| compound | symmetry | case | functional | remark | result |
|---|---|---|---|---|---|
| tetragonal As2KZn2 | I4/mmm, #139 | - | rev-vdW-DF2 | - | V/N 23.0 Å³/atom |
| orthorhombic BaHfNiSe3 | Cmcm, #63 | - | r2SCAN+rVV10 | - | V/N 22.6 Å³/atom |
| trigonal B4N4P4Se3 | P3, #143 | - | r2SCAN | - | V/N 27.3 Å³/atom |
| tetragonal GeNa2S4Zn | I-4, #82 | - | DD-r2SCANH with spin-orbit coupling | - | calculated band gap 4.52 eV |
| rhombohedral As2Na4Sr | R-3m, #166 | - | HSE06 | - | calculated band gap 1.13 eV |
| LuTaCN | P4/nmm | - | derived from a sum over the Fermi surface (r2SCAN on LDA's structure, without spin-orbit coupling) | - | largest minus smallest principal plasma frequency 3.71 eV |
| triclinic AgBiLi2Se3 | P-1, #2 | - | G0W0 with spin-orbit coupling | - | calculated band gap 1.72 eV |
| florenskyite (FePTi) | - | - | r2SCAN, from the Fermi surface | - | ⟨ħω_p⟩ 2.19 eV |
| monoclinic Ir2SSe2Sn | Pm, #6 | element: Sn | a learned potential, harmonic, on a structure that the potential relaxed and DFT didn't | - | wavenumber of the lowest-lying q = 0 optical phonon computed with an ML potential (negative for an unstable mode) 95 cm⁻¹; highest zone-centre mode wavenumber from an ML force field neglecting LO/TO splitting 401 cm⁻¹; phonon ω_min over cell-doubling q (ML potential, < 0 if imaginary) 29 cm⁻¹; wavenumber of the largest imaginary mode from a machine-learned force field (written as negative, 0 if absent) 0 cm⁻¹; highest phonon wavenumber calculated with a machine-learning force field 406 cm⁻¹; first moment of the normalised phonon DOS from a machine-learned potential 189 cm⁻¹ |
| triclinic Ge2K4SiTe6 | P1, #1 | - | r2SCAN | - | clamped-ion permittivity ε∞ computed with the r2SCAN functional 6.60 |
| orthorhombic CaPdY | Pnma, #62 | - | PBE | - | V/N 27.0 Å³/atom |
| orthorhombic H2NaP | Imm2, #44 | - | r2SCAN | - | V/N 15.4 Å³/atom |
| trigonal F6HfNa2 | P321, #150 | - | r2SCAN | - | net magnetization 0.00 Bohr magnetons per atom |
| HfNI | Cmcm | - | r2SCAN+D4 | without LO-TO splitting | highest phonon wavenumber at q = 0 (without LO–TO splitting) 670 cm⁻¹ |
| tetragonal AsLi2RbS4 | I-42m, #121 | - | r2SCAN | - | calculated band gap 2.25 eV |
| monoclinic GeOsSe | P2_1/c, #14 | - | r2SCAN+rVV10 | - | theoretical density 10.93 g cm⁻³; E_compound − E_competing phases 18 meV per atom; cohesive energy (E_coh) 5.28 eV per atom |
| orthorhombic AsCaGe | Cmcm, #63 | - | r2SCAN | - | width of the energy window where the principal components of Re ε differ in sign 1.33 eV; metric chroma (C*) 2; CIE L* 59; color coordinate a* 0.00; b* (yellowness/blueness) -2; smallest principal plasma frequency ħω_p 1.42 eV |
| hexagonal ordered Hf0.5Ti0.5 | P-6m2, #187 | - | r2SCAN | - | V/N 20.0 Å³/atom |
| HgMoO4 | P2/c | - | r2SCAN+D4 | - | calculated band gap 2.00 eV |
| rhombohedral ordered Na0.5Li0.5F | R-3m, #166 | - | r2SCAN | - | V/N 10.0 Å³/atom |
| LuYS3 | Imm2 | - | DD-r2SCANH with spin-orbit coupling | - | DD-r²SCANH direct–fundamental gap difference Eg,dir − Eg 0.44 eV |
| PtBe | Pm-3m | - | r2SCAN+rVV10 | - | E_f -0.75 eV per atom |
| Ba2MgUO6 | Fm-3m | - | r2SCAN | - | theoretical density 7.12 g cm⁻³; E_compound − E_competing phases -18 meV per atom; cohesive energy (E_coh) 6.14 eV per atom |
| Bi2SiTe4 | R-3m | - | HSE06 | - | calculated band gap 0.88 eV |